DFT results

formula  space group  system  theory  remark  result
monoclinic VHf2S2Se4  Cm  -  vdW-DF2  -  density of electronic states g(E) within roughly 0.2 eV on either side of the Fermi level 0.480 states/eV per atom; spin polarization P close to the Fermi level 79.05 %; highest spin moment of any atom 1.184 μ_B
tetragonal Ir2TiCaGe  I-4m2  neutral V_Ti, 25-atom cell  r²SCAN  -  avg. 1NN radial relaxation around the defect (+ outward, − inward) -0.011 angstrom; displacement d_max of the most displaced host atom 0.135 angstrom
platinum dinitride  -  film, in (001) orientation,, about 12 Å thick  GGA-PBEsol  -  WF 5.03 eV
cubic Zn2PtZr  F-43m  Al_Zn (next to 4 Pt and 4 Zn), 1 in 16  GGA-PBEsol  -  ΔE_sub -0.83 eV
cubic Ru2GeSi  Fm-3m  (110) face, 4.2 Å film  TM  doubtful: it includes the strain energy of another functional's geometry  surface formation energy 2.08 J m-2
monoclinic ReMo2S4Se2  Cm  nanosheet, 1 layer  MS0  -  density of electronic states g(E) within roughly 0.2 eV on either side of the Fermi level 0.477 states/eV per atom
tetragonal MoTa2  I4/mmm  neutral H_i, 27-atom cell, Ta-rich  rev-vdW-DF2  doubtful: it includes the strain energy of another functional's geometry  formation enthalpy -0.30 eV
monoclinic Lu2Y3LaN6  C2  -  r2SCAN+rVV10  -  enthalpy of formation -1.96 eV per atom